monoclinic ZrO2(010) between TiN(001) electrodes with 5.5 more O per nm², model's 36 Ti atoms bonded to six N in the electrode in a stack
functional: PBEsol on r2SCAN geometries
remark: atoms' shifts narrowly missed their lab check; one small model of the interface
mean initial-state Ti 2p binding-energy shift (relative to the mean line inside the electrode): 0.10 eV
lowest initial-state Ti 2p binding-energy shift (relative to the mean line inside the electrode): -0.05 eV
highest initial-state Ti 2p binding-energy shift (relative to the mean line inside the electrode): 0.24 eV

perovskite AlTi3C, r²SCAN geometry
functional: PBEsol
remark: the lattice has imaginary phonons at 295 K in one or more functionals
mean Fermi velocity: 3.07 ×10⁵ m/s

adsorbed MoCl5 on Si-terminated Mo3Si(110)
functional: rev-vdW-DF2
remark: this method missed its lab check on binding energies
harmonic free energy of adsorption at 10 Pa (200 °C): -2.24 eV
harmonic free energy of adsorption at 10 Pa (300 °C): -1.95 eV
harmonic free energy of adsorption at 10 Pa (400 °C): -1.66 eV

pre-reaction complex of the gas-phase ligand exchange SiH2Cl2 + AlI3 → SiH2ClI + AlClI2, S = 0
functional: ωB97X-D3(BJ)
Si-Cl distance (bond that the reaction breaks): 2.11 Å
Si-Cl Mayer bond order (bond that the reaction breaks): 0.93
Al-I distance (bond that the reaction breaks): 2.47 Å
Al-I Mayer bond order (bond that the reaction breaks): 1.13
Si-I distance (bond that the reaction forms): 3.59 Å
Si-I Mayer bond order (bond that the reaction forms): 0.09

Si2CN4 (Aea2, No. 41), arsenic incorporated on the nitrogen sublattice, 8b site, CN = 1 (C), d_avg = 1.21 Å
functional: r2SCAN
remark: this charge state isn't settled
distance from the As atom to its nearest neighbour, C (charge +2): 1.90 Å
displacement of the As atom from the lattice site (charge +2): 1.41 Å
distance from the As atom to its nearest neighbour, C (charge +1): 1.81 Å
displacement of the As atom from the lattice site (charge +1): 1.16 Å
distance from the As atom to its nearest neighbour, C (charge 0): 1.77 Å
displacement of the As atom from the lattice site (charge 0): 0.98 Å

amorphous In2O3, In atom (with a share of the trapped electrons; neighbours O at 2.11, 2.24, 2.24 and 2.27 Å; nearest metal In at 2.87 Å; 3.12 Å from the defect) at interstitial H (charge -1; as a hydroxyl; nearest metals In at 2.6 Å, In at 2.7 Å, In at 3.0 Å, In at 3.1 Å and In at 3.2 Å)
functional: LAK on r2SCAN geometries
remark: such values missed their lab check, which had only other elements; a learned potential made the glass; it may ionize in a larger cell; metals trap two of the electrons, and in HSE06 such forms are almost never as stable as charge +1; includes a lasting rearrangement of the glass
quadrupole coupling C_Q of ¹¹⁵In: 292 MHz
field-gradient asymmetry η: 0.72

bare W(110), reaction Hf(NMe2)4 → C8H23HfN4* + H* (by C-H scission; Hf(NMe2)4 = tetrakis(dimethylamido)hafnium) at a full inhibitor layer of benzotriazole (bound by benzotriazole → C6H5N3*; 2.0 per nm²), 1.48 nm² cell, gas at 10 Pa
functional: transition-state theory on r2SCAN+rVV10
remark: not checked against measurements; assumes that the H is carried off; with estimated vibrations
log10 of the net rate per site in s⁻¹, ignoring competing reactions (150 °C): -2.1
log10 of the net rate per site in s⁻¹, ignoring competing reactions (250 °C): -3.0
log10 of the net rate per site in s⁻¹, ignoring competing reactions (350 °C): -3.6

cyclopentadienyl formation on Ni(111) via cyclo[CH(O)CHCHCHCH]* → C5H5* + O*
functional: r2SCAN+rVV10//rev-vdW-DF2
remark: the same calculation in rev-vdW-DF2 missed its lab check
activation barrier from the adsorbed reactant: 0.46 eV